Simulation summary

LiAuCl₂ in Amm2 was studied in revPBE, where its enthalpy of formation equals -0.87 eV/atom.